Simulation summary

## zinc niobium sulfide ZnNb4S8 (space group P6_3mc), (0001)-oriented surface
the study of adsorption in HSE06 (starting from r2SCAN's structures) results
DFT-HSE06 adsorption energy of atomic hydrogen: -0.42 eV

## ScNbFeAl3 (space group Cm)
r2SCAN meta-GGA results
remark: the magnetic order is undecided
net spin moment: 0.00 Bohr magnetons per atom